Simulation summary

Compound; Space group; Case; Theory; Vacuum work function [eV]
Pr5Eu; #65; (1 3 1) face; DFT-r2SCAN; 3.22
BaAg2In2; #62; (0 1 0) face; DFT-r2SCAN; 3.44
Nb5V2; #139; (1 0 5) face; DFT-r2SCAN; 4.36
MoIr5; #65; (0 1 0) face; DFT-r2SCAN; 5.12
Ti6ON2; #136; (1 0 3) face; DFT-r2SCAN; 3.10
Sm3Co2Ge3; #63; (0 1 0) face, nonmagnetic calculation; DFT-PBEsol; 2.71
NbGe; #71; (1 1 0) face; DFT-r2SCAN; 4.70
CaNbB4; #191; (0001) face; DFT-r2SCAN; 3.29